crystal	symmetry	theory	remark	electron band mass [mₑ]
SrAg2S2	P-3m1	SCAN	-	0.19
In3GaAl2Sb6	P-4m2, No. 115	GGA-PBEsol	doubtful: the gap is so narrow that the bands may be inverted	0.02